Calculated properties

the gas-phase dissociative ionization e⁻ + Mo(CO)3(PMe3) → Mo(CO)3 + PMe3⁺ + 2 e⁻ by ωB97M-V//ωB97X-D3(BJ) (remark: not checked against measurements) -> thermodynamic energy threshold E_thr at 0 K 9.50 eV